DFT results

With r2SCAN+U, we obtain for Ag2Ni3F8 (space group C2/m) an effective hole mass 24° away from the [10−1] direction of 8.9 m0, an effective hole mass 19° away from the [101] direction of 18 m0 and a m$_{h}$* (∥ b) of 22 m0.

Calculations on LiRhCu6 (space group P-6m2) with r2SCAN meta-GGA yield a V/N of 11.9 A^3/atom.

Calculations on V$_{3}$SiC (space group Pnma, #62) with r2SCAN meta-GGA yield an E$_{form}$ of -0.66 eV/atom.

With r2SCAN meta-GGA, we obtain for Cs$_{2}$Tl$_{3}$AgF$_{12}$ (space group R-3m, #166) a theoretical minimum direct band gap of 1.16 eV and a theoretical band gap in the presence of spin-orbit coupling of 1.04 eV.

With HSE06 hybrid DFT, we obtain for Rb$_{2}$NaFeF$_{6}$ (space group Fm-3m, #225) a magnitude of the largest Fe magnetic moment within atomic spheres of 4.13 μB.

Calculations on Mg$_{2}$InBi$_{2}$ (space group P2$_{1}$/m, #11) with HSE06 hybrid DFT yield a theoretical bandgap of 0.00 eV.

With r2SCAN meta-GGA, we obtain for Zr$_{3}$TiNb$_{3}$N$_{8}$ (space group R-3m, #166) a Zr-site V$_{zz}$ of 1.44 ×10²¹ V/m², an EFG asymmetry parameter η at the Zr site of 0.83, a Zr quadrupolar coupling constant C$_{Q}$ (absolute value) of 6.14 MHz, a highest ν$_{NQR}$(Zr) of 1.67 MHz, a Ti-site V$_{zz}$ of -0.67 ×10²¹ V/m² and an EFG asymmetry parameter η at the Ti site of 0.00.

Calculations on ZrNi15Ge4 (space group P4/mmm) with r2SCAN meta-GGA yield an interband part of Im ε(ω) at a photon energy of 0.5 eV of 39, an interband part of Im ε(ω) at a photon energy of 0.75 eV of 60, an interband part of Im ε(ω) at a photon energy of 1 eV of 53, an interband part of Im ε(ω) at a photon energy of 1.25 eV of 64, an interband part of Im ε(ω) at a photon energy of 1.5 eV of 53 and an interband part of Im ε(ω) at a photon energy of 2 eV of 26.